glassy As2Se3, reaction As-Se + NH3 → As-NH2 + H-Se of one molecule with one As-Se bond, at one 2.5 Å bond picked as typical, with the attacked As bonded to 3 Se, and the leaving Se to 2 As at an angle of 88° to the bond, in the product
functional: r2SCAN+rVV10
remark: a learned potential made the glass; the attacked bond doesn't fully break
Bader charge on As at the site of attack: 0.97 e
AIM charge on the departing selenium atom: -0.14 e
q_Bader(N of the molecule): -1.32 e
partial charge (Bader) on the transferred H: -0.02 e